Crystal & Space group & Method & Net moment [μB per atom] \\
\hline
pyrochlore Os2Cd2O7 & - & DFT (r2SCAN) & 0.00 \\
Sc3MgIn4 & I4/mmm & DFT (r2SCAN) & 0.12 \\
Fe5NbTi2B2 & P4/mbm, No. 127 & DFT (r2SCAN) & 0.00 \\
Mg7La4Ge6 & C2/m, No. 12 & DFT (r2SCAN) & 0.06 \\
Fe5Ni5Cu2 & C2/m & DFT (r2SCAN) & 1.50 \\
InTiHf2C & P4/mmm, No. 123 & DFT (r2SCAN) & 0.00 \\
Pa8HfS17 & C2/m & DFT (r2SCAN) & 0.38 \\
Ni2CdK3F9 & P-3m1, No. 164 & r²SCAN+U & 0.00 \\
V3NbMn2O12 & P1, No. 1 & r²SCAN+U & 0.00 \\
OsAc3Li2O9 & P-3m1, No. 164 & DFT (r2SCAN) & 0.07 \\
Zn3CoSc6 & P21/m, No. 11 & DFT (r2SCAN) & 0.07 \\
Zn2CuF8 & P-1, No. 2 & r²SCAN+rVV10 & 0.00 \\
MnCoNiSi & F-43m & DFT (r2SCAN) & 1.47 \\
Al2CuNi9 & P4/mmm, No. 123 & DFT (r2SCAN) & 0.32 \\
MoCo2Si & P4/mmm, No. 123 & DFT (r2SCAN) & 0.28 \\
Co3Rb8O8 & C2/m, No. 12 & r²SCAN+U & 0.58 \\
V3Zr2Ge4 & P21/c, No. 14 & DFT (r2SCAN) & 0.06 \\
KHg(SO4)2 & P-3 & DFT (r2SCAN) & 0.08 \\
Han blue (CuBaSi4O10) & - & DFT (r2SCAN) & 0.06 \\
CrTi6O12 & P-1 & r²SCAN+U & 0.32 \\
K3AmP2O8 & P21/m, No. 11 & DFT (r2SCAN) & 0.43 \\
CrLuSr2O6 & C2/m, No. 12 & r²SCAN+U & 0.10 \\
Pu2ThRb3S6 & C2/m, No. 12 & r²SCAN+rVV10 & 0.92 \\
Al2Ni9V & P4/mmm, No. 123 & DFT (r2SCAN) & 0.07 \\